Calculated properties

According to DFT (r2SCAN), cubic lead titanate (space group Pm-3m) (Pmmm prior to relaxation) has an energy relative to the P4mm structure of 21.34 meV/atom.